First-principles data

## rutile (titanium(IV) oxide), H–H complex (Hᵢ–Hᵢ), charge +1, spin 1/2, about C1 symmetry, nucleus: O with 3 Ti at 1.89 to 2.04 Å, 2.04 Å from the atom with the most spin
DD-PBE0 on HSE06 geometries results
remark: this charge is never the stable one
isotropic ¹⁷O hyperfine coupling a: 4.98 MHz
axial ¹⁷O hyperfine coupling b (A∥ = a + 2b): -2.15 MHz
quadrupole coupling eQVzz/h of ¹⁷O: 1.25 MHz
net spin on the atom (in its Voronoi cell): 0.012 electrons

## reaction of adsorbed N,N'-dimethylacetamidinate with adsorbed NH₃ to give adsorbed N,N'-dimethylacetamidine and adsorbed NH₂ on Ru(0001), HMe-amd: N,N'-dimethylacetamidine, Me-amd: N,N'-dimethylacetamidinate
harmonic transition-state theory on optB88-vdW//rev-vdW-DF2 results
remark: the same calculation in rev-vdW-DF2 missed its lab check on barriers
log10 of the forward rate constant in s⁻¹ (200 °C, per site at unit coverages): 3.6
log10 of the forward rate constant in s⁻¹ (300 °C, per site at unit coverages): 4.8
log10 of the forward rate constant in s⁻¹ (400 °C, per site at unit coverages): 5.6
log10 of the backward rate constant in s⁻¹ (300 °C, per site at unit coverages): 9.0

## reaction Ni(CH2CHCH)(Cp)* → Ni(Cp)* + CH2CHCH* on Al/Ni-terminated NiAl(110)
harmonic transition-state theory on r2SCAN+rVV10//rev-vdW-DF2 results
remark: the same calculation in rev-vdW-DF2 missed its lab check on barriers
log10 of the forward rate constant in s⁻¹ (200 °C): 11.4
log10 of the forward rate constant in s⁻¹ (300 °C): 11.7
log10 of the forward rate constant in s⁻¹ (400 °C): 11.8
log10 of the backward rate constant in s⁻¹ (300 °C, per site at unit coverages): 9.1

## hydroxylated monoclinic ZrO₂(1̄11) with 4.5 bridging OH nm⁻², reaction C4H10O3P* + H2 → BuPO3H2 + H* at a full inhibitor layer of butylphosphonic acid (bound by BuPO3H2 + OH* → PC4H10O3* + H2O; 4.5 per nm²), 1.33 nm² of surface per supercell
HSE06-D3(BJ)//r2SCAN+rVV10 results
remark: r2SCAN+rVV10 missed its lab check on layers' densities and losses; other bonds change too; the reference surface relaxed to a lower form
reaction energy (from the separated reactants to the adsorbed products): 2.63 eV
reaction energy (from the separated reactants to the separated products): 3.45 eV
desorption energy of the gaseous product: 0.82 eV

## the gas-phase dissociation TiHCl2 → TiCl2 + H
PBE0-D3(BJ)//ωB97X-D3(BJ) results
remark: not checked against measurements
bond dissociation energy at 0 K: 2.33 eV

## H adatom on Co/Si-terminated CoSi(100) at an initial Si adatom coverage of 16.2 nm⁻², slab area 1.17 × 10⁻¹⁴ cm² per cell
RPBE//rev-vdW-DF2 results
remark: the same calculation in rev-vdW-DF2 missed its lab check on clean surfaces; the surface itself rearranges; the layer rearranges into a lower form than its reference; the layer is metastable
formation energy (against H2(g)): -0.77 eV
change in adsorption energy from the clean surface (positive if weaker): -0.65 eV

## SiCl₃* → SiCl₂* + Cl* on the Si-terminated CoSi₂(111) surface
harmonic transition-state theory on r2SCAN+rVV10//rev-vdW-DF2 results
remark: the same calculation in rev-vdW-DF2 missed its lab check on barriers
log10 of the forward rate constant in s⁻¹ (200 °C): 9.5
log10 of the forward rate constant in s⁻¹ (300 °C): 10.1
log10 of the forward rate constant in s⁻¹ (400 °C): 10.5
log10 of the backward rate constant in s⁻¹ (300 °C, per site at unit coverages): 9.1

## perovskite SrTiO₃ with 1 Ti replaced by Zr in a supercell of 4 formula units, (001) layer biaxially strained by 0%, P1 space group, pseudocubic a axis no longer than b
DFT-PBEsol results
remark: not checked against measurements; for one orientation of the dopants; omits the quantum motion that keeps real SrTiO3 non-polar; includes local shifts around the defects
mean polar displacement of Ti along a: 0.067 Å
mean polar displacement of Ti along b: 0.065 Å
mean polar displacement of Ti along c: 0.091 Å

## third transition state in the aqueous cleavage of the Sn-O bond of Sn(OH)3-OGa(OH)2(H2O) (a cluster model of an oxide of In, Ga, Zn or Sn, such as IGZO or ITO) by HCl, 3 further explicit waters, etchant at 1 mol/L, its parts already together, a path on which the metal first binds the new group; at this point: Sn-O breaks
B3LYP-D4/C-PCM results
Sn-O distance (bond to the leaving group): 3.359 Å
magnitude of the imaginary frequency: 179 cm-1

## CH₂(ads) → CH(ads) + H(ads) on Si-terminated tetragonal MoSi₂(112)
RPBE//rev-vdW-DF2 results
activation barrier from the adsorbed reactant: 0.82 eV

## germanium (Fd3̄m), He in an interstitial site at the coherent twin boundary with (111) twin plane, defect charge 0, most favorable bulk site taken as zero
r2SCAN (VASP) results
remark: not checked against measurements
site energy (0.0 Å from the fault's middle, beside 6 Ge): -0.284 eV
site energy (3.7 Å from the fault's middle, beside 4 Ge): 0.004 eV

## elemental silicon, vacancy–Li complex (V_{Si}–Liᵢ), spin magnetic moments of 3 and 2 μB in charge states 0 and -1, respectively
HISS results
remark: the spin is unsure
mass-weighted displacement ΔQ between the charge states (0/-1): 1.96 amu^½ Å
largest displacement of an atom between the charge states (0/-1): 0.20 Å

## one added water molecule (whole or as two hydroxyls) in amorphous In-Ga oxide (In:Ga = 2:1), at a site beside a void where it rests at charge 0 as two hydroxyls, with O bonded to In at 2.16 Å, In at 2.20 Å, In at 2.46 Å, and O bonded to Ga at 2.07 Å, Ga at 2.09 Å, In at 2.38 Å, Fermi level at the conduction band minimum, against water vapour
DD-PBE0 results
remark: a learned potential made the glass; not checked against measurements, and a related check on crystals missed; without dispersion; one site in one model
formation energy (charge 0): -1.32 eV

## pristine RuAl (110) facet, Si atom (bonded to H and 3 N) of intact adsorbed SiH(NMe2)3, at a coverage of 1.00/nm²
r2SCAN ΔSCF on r2SCAN+rVV10 geometries results
remark: not checked against measurements; at best metastable, as a reacted form is lower; the hole is probably overscreened in this small cell
core-level Si 2p3/2 binding-energy shift (relative to Si bonded to H and 3 N in gaseous SiH(NMe2)3, after adding the adsorbate-free surface's work function): 0.52 eV
final-state (screening) part of the Si 2p3/2 shift (relative to Si bonded to H and 3 N in gaseous SiH(NMe2)3, after adding the adsorbate-free surface's work function): -1.96 eV

## titanium trialuminide (I4/mmm), freestanding 0.44-nm-thick (101)-oriented thin film, D022 structure, 5 atomic layers, both faces Al-terminated and cut 0.87 Å above the next Al layer, 300 K, current along [010]
DFT-r2SCAN results
remark: not checked against measurements; magnetic here, unlike the bulk, perhaps spuriously; functionals differ widely on its moments
ballistic conductance per width: 2.58 G₀/nm
ballistic conductance per cross-sectional area: 0.457 ×10¹⁵ S/m²
ratio to the bulk's ballistic conductance per area: 0.830
ratio to the bulk's conductivity (at the same constant relaxation time): 0.785
share of the ballistic conductance in the majority spin channel: 53 %

## amorphous InGaZnO₄ generated with a cooling rate of 270 K/ps, In atom (neighbours O at 2.10, 2.15, 2.21, 2.26 and 2.29 Å; H at 1.85 Å; nearest metal In at 3.07 Å; 1.85 Å from the defect) at interstitial H (charge -1; as H on metal; nearest metals In at 1.8 Å, In at 1.9 Å, In at 2.6 Å, Zn at 3.2 Å and In at 3.6 Å)
LAK ΔSCF on r2SCAN geometries results
remark: not checked against measurements; a learned potential made the glass; usually not the lowest form at this charge; without the cell's charged background, about 0.2 eV higher per unit of positive charge
core-level In 3d binding-energy shift (relative to its element's mean in the defect-free film): 0.21 eV

## Si0.5Ge0.5(100)-(2×1), with one F on each dimer atom, etch step (*Ge)2SiF2 + F2(g) → (*Ge)SiF3 + *GeF (F2 breaking the Si-Ge back bond; once the site has reacted with 1 F2), at a site where one Si atom starts bonded to F at 1.58, F at 1.59, Ge at 2.37, Ge at 2.37 Å, 1.22 nm² cell
r2SCAN+rVV10 results
remark: one random arrangement of the alloy
length of the new Si-F bond in the product: 1.61 Å
length of the new Ge-F bond in the product: 1.86 Å

## bare Mo(110), reaction MoO2Cl2 → MoO2Cl* + Cl* at a full inhibitor layer of butylamine (bound by BuNH2 → C4H10N* + ½ H2; 5.9 per nm²), 1.54 nm² cell
rev-vdW-DF2//r2SCAN+rVV10 results
remark: not checked against measurements; the inhibitors move aside, over an unknown barrier
reaction energy (from the separated reactants to the adsorbed products): -2.33 eV

## H interstitial in 3:2:1 (In:Ga:Zn) amorphous In-Ga-Zn oxide, averaged over samples, EF at the CBM, relative to ½H₂
DFT-r2SCAN results
remark: a learned potential made the glass; the activation energy is too high, to judge by measurements
lowest formation energy plus long-range migration barrier (charge +1): -0.05 eV

## gaseous HNsBu2, name: di-sec-butylamine
ωB97X-D3(BJ) results
zero-point energy: 7.189 eV

## amorphous In-Ga-Zn oxide (In:Ga:Zn = 2:2:1), Ga atom (bonded to 4 O; 3.45 Å from the defect) at interstitial H (charge -1; as a hydroxyl; nearest metals Ga at 2.3 Å, Ga at 2.8 Å, In at 2.9 Å, Zn at 2.9 Å and In at 3.3 Å)
LAK on r2SCAN geometries results
remark: such values missed their lab check; a learned potential made the glass; metals trap two of the electrons, and in HSE06 such forms are almost never as stable as charge +1; includes a lasting rearrangement of the glass; the sign means little, as η is near 1
quadrupole coupling C_Q of ⁷¹Ga: -17.4 MHz

## gas-phase reaction Si(CH3)3(OCH3) + SiH3NHSiH3 → Si(CH3)3(N(SiH3)2) + CH3OH, second reactant: a molecular model of an imide bridge; surface modeled: silicon nitride
ωB97M-V//ωB97X-D3(BJ) results
remark: not checked against measurements
reaction enthalpy at 298 K: 31.4 kJ/mol
Gibbs energy of reaction at 100 °C and 1 bar: 40.9 kJ/mol
Gibbs energy of reaction at 200 °C and 1 bar: 42.9 kJ/mol
Gibbs energy of reaction at 300 °C and 1 bar: 44.9 kJ/mol
Gibbs energy of reaction at 400 °C and 1 bar: 46.7 kJ/mol

## clean Pt(111), O atom (bonded to 3 Pt of the surface) of the adsorbed product of the step RuO4 → RuO3* + O*, at a coverage of 0.94/nm²
PBEsol ΔSCF on r2SCAN+rVV10 geometries results
remark: its lab check passed, but had no case like this; the program warned about the relaxation's electronic state; the product may have lower forms
core-level O 1s binding energy (from the Fermi level, calibrated to one measured line): 530.28 eV

## gaseous Fe(OAc)2
PBE0-D3(BJ) results
dipole moment: 0.10 D
HOMO energy: -6.53 eV
computed HOMO-LUMO gap: 4.71 eV
zero-point energy: 268.5 kJ/mol
standard entropy at 298 K: 456 J/(mol K)
harmonic wavenumber of the strongest infrared band: 1526 cm-1

## CH₃-capped (101) facet of SiO₂ in the α-cristobalite phase with 4.9 Si–CH₃ bonds per nm², surface Si atom (bonded to 3 O, and to O of the adsorbate; 2.3 Å below the adsorbate-free surface's top heavy atom) beside reacted CO2 (turned into C2H3O2 (with CH3 from the slab, on Si)), at a coverage of 0.61/nm²
r2SCAN ΔSCF on r2SCAN+rVV10 geometries results
remark: its lab check passed, but had no case like this; other products may be lower
core-level Si 2p3/2 binding energy (from the vacuum level of the adsorbate-free surface, calibrated to one measured line): 107.84 eV
core-level Si 2p3/2 binding-energy shift (relative to the substrate's own line): 0.38 eV
initial-state part of the Si 2p3/2 shift (relative to the substrate's own line): 0.34 eV
final-state (screening) part of the Si 2p3/2 shift (relative to the substrate's own line): 0.04 eV

## SiMe3(NMe2) adsorbed on bare TiN(100), molecular adsorbate, areal density 0.86 nm⁻²
r2SCAN+rVV10 results
shortest bond from adsorbate N to surface Ti: 2.53 Å
largest change in Si-N bond length on adsorption: 0.057 Å
largest change in C-N bond length on adsorption: 0.026 Å

## isolated system of one neutral hydrogen atom and one neutral oxygen atom, lowest state found, referenced to the free atoms
scalar-relativistic MP2 results
remark: not checked against measurements
interaction energy (0.05 Å apart): 1738.2 eV
interaction energy (0.07 Å apart): 1125.9 eV
interaction energy (0.1 Å apart): 690.8 eV
interaction energy (0.125 Å apart): 499.1 eV
interaction energy (0.15 Å apart): 376.4 eV
interaction energy (0.2 Å apart): 229.8 eV

## *Ir(CH₂CHCH₂)₂ + *H → *Ir(CH₂CHCH₂) + *CH₃CHCH₂ on Ir(211)
harmonic transition-state theory on rev-vdW-DF2 results
remark: this method missed its lab check on barriers
log10 of the forward rate constant in s⁻¹ (200 °C, per site at unit coverages): 0.4
log10 of the forward rate constant in s⁻¹ (300 °C, per site at unit coverages): 2.6
log10 of the forward rate constant in s⁻¹ (400 °C, per site at unit coverages): 4.1
log10 of the backward rate constant in s⁻¹ (300 °C, per site at unit coverages): 4.0

## rutile TiO2 with 2 Y for Ti and 1 O vacancy in 8 formula units, lowest arrangement found, (101) film clamped to the lattice of RuO2, space group P1, the ideal rutile cell's axes
r2SCAN+rVV10 results
remark: not checked against measurements; the rutile cell is partly reconstructed
lattice constant a: 4.644 Å
lattice constant b: 4.474 Å
lattice constant c: 3.220 Å
volume per formula unit: 33.09 Å³
largest deviation of a cell angle from 90°: 7.2 degrees

## perovskite compound LaScO₃, (001)-oriented film under +2% biaxial strain, space group P21/m, pseudocubic setting with a ≤ b
r2SCAN+rVV10 results
remark: not checked against measurements
lattice constant a: 4.122 Å
lattice constant b: 4.122 Å
lattice constant c: 3.985 Å
volume per formula unit: 67.70 Å³
mean bond angle at the anions that join octahedra: 148.3 degrees
largest deviation of a cell angle from 90°: 1.3 degrees

## gas-phase dissociative electron attachment e⁻ + V(OiPr)2 → V(OiPr) + OiPr⁻
B2GP-PLYP-D3(BJ)//ωB97X-D3(BJ) results
remark: not checked against measurements
thermochemical threshold energy at 0 K: 3.26 eV

## aqueous conversion of [Ti(C6H4O2)2(H2O)2] (distorted octahedral, singlet, ligand bound by 4 phenolic O) to [Ti(C6H4O2)(C6H5O2)(OH)(H2O)] (octahedral, singlet, ligand bound by 3 phenolic O and 1 phenolic OH, protonated at coordinated phenolic O), balanced by liquid water; ligand, in any protonation state: catecholate
LC-ωPBE-D3(BJ)/SMD//B3LYP-D4 with no outer waters results
remark: not checked against measurements
standard Gibbs energy change at 25 °C: -6.1 kJ/mol